Calculated properties

| formula | case | theory | remark | quadrupole coupling C_Q of ¹⁷O [MHz] |
|---|---|---|---|---|
| amorphous InGaZnO₄ | O atom (bonded to 2 In, 1 Ga and 1 Zn; 3.25 Å from the defect) at interstitial H (charge +1; as a hydroxyl; nearest metals Ga at 2.5 Å, Zn at 2.5 Å, Zn at 2.7 Å, Ga at 2.7 Å and Ga at 2.8 Å) | LAK on r2SCAN geometries | such values missed their lab check; a learned potential made the glass; includes a lasting rearrangement of the glass | -2.27 |